DFT results

Within r2SCAN+rVV10, BaPd2SnBi [P21/m, no. 11] is found to have a C46 of -13.1 GPa.

Within r2SCAN, W4Mo5Cr [P4/mmm, no. 123] is found to have a C11 of 512 GPa, a C12 of 177 GPa, a C13 of 180 GPa, a C33 of 514 GPa, a C44 of 113 GPa and a C66 of 120 GPa.

Within r2SCAN, Sm5Ru2 [C2/c, no. 15] is found to have a C44 of 32.8 GPa, a C55 of 26.1 GPa, a C66 of 15.8 GPa, a C15 of 0.8 GPa, a C25 of -4.5 GPa and a C35 of 0.4 GPa.

Within r2SCAN+rVV10, Ba3NSe [C2/c, no. 15] is found to have a C44 of 9.3 GPa, a C55 of 13.7 GPa, a C66 of 13.1 GPa, a C15 of -2.2 GPa, a C25 of -1.3 GPa and a C35 of -7.3 GPa.

Hf6PtSn [Pm-3, no. 200] was studied in r2SCAN, where its C11 equals 247 GPa, its C12 equals 69.7 GPa and its C44 equals 39.9 GPa.

Within r2SCAN, Co7Pt3 [C2/m, no. 12] is found to have a C46 of -8.4 GPa.

Cu3GeSe3S [Cm, no. 8] was studied in r2SCAN, where its C44 equals 39.7 GPa, its C55 equals 39.8 GPa, its C66 equals 16.7 GPa, its C15 equals -0.7 GPa, its C25 equals 0.5 GPa and its C35 equals -0.3 GPa.

Y8IrZn2 [C2/m, no. 12] was studied in r2SCAN, where its C46 equals 3.9 GPa.

Within r2SCAN, NiIr3 [Pmmm, no. 47] is found to have a C44 of 202 GPa, a C55 of 124 GPa and a C66 of 252 GPa.

Within r2SCAN, Rb2In2B2P4O16(OH)2 [P-1, no. 2] is found to have a C11 of 114 GPa, a C12 of 36.7 GPa, a C13 of 47.5 GPa, a C22 of 78.9 GPa, a C23 of 59.3 GPa and a C33 of 116 GPa.

Cu2InRuO6 [P-1] was studied in r2SCAN, where its C11 equals 232 GPa, its C12 equals 72.3 GPa, its C13 equals 110 GPa, its C22 equals 156 GPa, its C23 equals 101 GPa and its C33 equals 322 GPa.

Within r2SCAN, ordered W0.875Mo0.125 [Im-3m, no. 229] is found to have a C11 of 541 GPa, a C12 of 200 GPa and a C44 of 144 GPa.

Within r2SCAN+rVV10, La6MgTe8 [Fm-3m, no. 225] is found to have a C11 of 129 GPa, a C12 of 13.9 GPa and a C44 of 13.4 GPa.

Within r2SCAN+rVV10, BaCuSnSb [Cmcm, no. 63] is found to have a C11 of 76.8 GPa, a C12 of 37.2 GPa, a C13 of 41.8 GPa, a C22 of 94.7 GPa, a C23 of 35.8 GPa and a C33 of 89.4 GPa.

YSc3As4 [Cmmm, no. 65] was studied in r2SCAN, where its C44 equals 47.6 GPa, its C55 equals 82.5 GPa and its C66 equals 47.8 GPa.

Fe2Ni6Cu [C2/m, no. 12] was studied in r2SCAN, where its C44 equals 132 GPa, its C55 equals 79.1 GPa, its C66 equals 134 GPa, its C15 equals 40.9 GPa, its C25 equals -5.6 GPa and its C35 equals -40.7 GPa.

CaBiCrO5 [P21/c, no. 14] was studied in r2SCAN+U, where its C11 equals 75.4 GPa, its C12 equals 29.6 GPa, its C13 equals 33.3 GPa, its C22 equals 115 GPa, its C23 equals 51.3 GPa and its C33 equals 101 GPa.

Mn2ZrTe4 [C2/m, no. 12] was studied in r2SCAN+rVV10, where its C44 equals 19.5 GPa, its C55 equals 26.3 GPa, its C66 equals 30.9 GPa, its C15 equals 2.9 GPa, its C25 equals 0.5 GPa and its C35 equals 8.3 GPa.

Within r2SCAN, HfZrIrPd [F-43m, no. 216] is found to have a C11 of 195 GPa, a C12 of 177 GPa and a C44 of 51.4 GPa.

Within r2SCAN, LaAgAuAl2 [I-4m2] is found to have a C11 of 140 GPa, a C12 of 48.2 GPa, a C13 of 75.7 GPa, a C33 of 128 GPa, a C44 of 39.7 GPa and a C66 of 29.1 GPa.

B19 AuCd [Pmma] was studied in r2SCAN, where its C44 equals 32.1 GPa, its C55 equals 10.6 GPa and its C66 equals 38.5 GPa.

AgAu2Zn8 [Immm, no. 71] was studied in r2SCAN, where its C11 equals 143 GPa, its C12 equals 103 GPa, its C13 equals 108 GPa, its C22 equals 109 GPa, its C23 equals 83.4 GPa and its C33 equals 116 GPa.

Sr2Cu3 [Cmcm] was studied in r2SCAN, where its C11 equals 56.3 GPa, its C12 equals 25.7 GPa, its C13 equals 26.6 GPa, its C22 equals 36.3 GPa, its C23 equals 22.1 GPa and its C33 equals 72.7 GPa.

BaErCuSe3 [Cmcm, no. 63] was studied in r2SCAN+rVV10, where its C11 equals 115 GPa, its C12 equals 38.2 GPa, its C13 equals 22.4 GPa, its C22 equals 79.7 GPa, its C23 equals 33.3 GPa and its C33 equals 117 GPa.

Sc3IrSi3 [Pnma, no. 62] was studied in r2SCAN, where its C44 equals 93.7 GPa, its C55 equals 96.6 GPa and its C66 equals 87.6 GPa.

Within r2SCAN, Zr3Co2Zn3 [P-62m, no. 189] is found to have a C11 of 155 GPa, a C12 of 94.3 GPa, a C13 of 96.2 GPa, a C33 of 154 GPa and a C44 of 59.5 GPa.

Within r2SCAN+rVV10, monoclinic NbTe2 [C2/m, no. 12] is found to have a C46 of 16.2 GPa.

ScIr4Ga3 [P4/mmm, no. 123] was studied in r2SCAN, where its C11 equals 343 GPa, its C12 equals 150 GPa, its C13 equals 200 GPa, its C33 equals 246 GPa, its C44 equals 99.0 GPa and its C66 equals 130 GPa.

Within r2SCAN, Ba2BiSbO6 [Fm-3m, no. 225] is found to have a C11 of 260 GPa, a C12 of 71.7 GPa and a C44 of 51.1 GPa.

Rh3Zn2Sb [P-3m1, no. 164] was studied in r2SCAN, where its C11 equals 286 GPa, its C12 equals 150 GPa, its C13 equals 130 GPa, its C33 equals 293 GPa, its C44 equals 37.7 GPa and its C14 equals 27.9 GPa.

Within r2SCAN, CaZn2IrO6 [C2/c, no. 15] is found to have a C11 of 171 GPa, a C12 of 95.7 GPa, a C13 of 101 GPa, a C22 of 220 GPa, a C23 of 106 GPa and a C33 of 267 GPa.

CuMgP2O7 [C2, no. 5] was studied in r2SCAN, where its C44 equals 64.9 GPa, its C55 equals 76.9 GPa, its C66 equals 36.1 GPa, its C15 equals 20.6 GPa, its C25 equals 25.1 GPa and its C35 equals 44.9 GPa.